First-principles data

gas-phase protolysis TaH3Cp2 + HCOOH → TaH2(HCOO)Cp2 + H2
functional: ωB97X-D3(BJ)
length of the first reactant's tantalum–hydrogen bond undergoing reaction: 1.77 Å
Ta-H Mayer BO (reacting bond, reactant 1): 0.92
atomic charge of Ta in the first reactant from Hirshfeld population analysis: 0.25 e
reacting H-O bond distance in reactant 2: 0.97 Å
Mayer bond index for the H-O bond that reacts in the second reactant: 0.95